crystal  space group  theory  remark  mixing energy relative to AlAs and AlSb in the P63/mmc structure [meV/atom]
Al3SbAs2  Cmcm  DFT-HSE06  doubtful: it includes the strain energy of another functional's geometry  18.67